Calculated properties

## RhSnTe (space group P21/c)
HSE06 results
calculated band gap: 0.51 eV

## Mn(OH)Br (space group P6<sub>3</sub>mc)
HSE06 results
calculated band gap: 3.65 eV